crystal, symmetry, functional, bulk elastic modulus [GPa]
TaGe2, Pnma, r²SCAN, 154
Ba3HfTi2O9, P-3m1, r²SCAN, 177
Zr4Ni5Sn4, P-43m, r²SCAN, 138
Hf3ZrNi4, Pmm2, r²SCAN, 158